Calculated properties

hydroxylated α-Al2O3(1-102) with 4.1 terminal and 4.1 bridging OH per nm², etch step *Al + *OH + HF(g) + HF(g) → *Al-F + HF(g) + H2O(g) (HF turning OH into H2O, with a second HF as the proton's relay), supercell cross-section 1.22 nm²
functional: r²SCAN+rVV10
length of the new aluminum–fluorine bond in the reaction product: 1.73 Å